DFT results

Compound	Space group	Theory	Result
Zn4NaAs3	R-3m, #166	HSE06 + SOC	a-axis electrical conductivity per relaxation time σ/τ of the undoped material at room temperature 9.3e-06 ×10¹⁸ per Ω m s; relaxation-time-normalized electrical conductivity of the undoped crystal parallel to the c axis at room temperature 3.2e-06 ×10¹⁸ per Ω m s
Ag4TeO5	I4/m, #87	HSE06 + SOC	a-axis electrical conductivity per relaxation time σ/τ of the undoped material at 600 K 0.0025 ×10¹⁸ per Ω m s; a-axis electrical conductivity per relaxation time σ/τ of the undoped material at 900 K 0.075 ×10¹⁸ per Ω m s; relaxation-time-normalized electrical conductivity of the undoped crystal parallel to the c axis at 600 K 0.0031 ×10¹⁸ per Ω m s; relaxation-time-normalized electrical conductivity of the undoped crystal parallel to the c axis at 900 K 0.090 ×10¹⁸ per Ω m s